First-principles data

InGaZnO4 (amorphous, quench rate = 3 K/ps), O atom (bonded to 2 In, 1 Ga and 1 Zn at 1.89 to 2.24 Å), defect-free, quenched sample 8
functional: DFT (r2SCAN)
remark: such values missed their lab check; a learned potential made the glass
¹⁷O QCC (C_Q): -1.95 MHz
electric-field-gradient (EFG) asymmetry η: 0.81